First-principles data

- near-interface O vacancy in polar-face SiO2/4H-SiC interface model 3, 3.8 Å into the amorphous SiO2 from interface 1, the Si face, (0001), of 4H-SiC against SiO2, at a site bonded to 2 Si: TASK (remark: one site in one model; a metastable level in HSE06; includes a wider rearrangement of the stack; the carrier is trapped on other atoms nearby; its rebonding leaves an atom further out short of a bond; the same calculation in HSE06 missed its lab check) E(+1/0) − E_V in terms of the 4H-SiC valence band edge 0.49 eV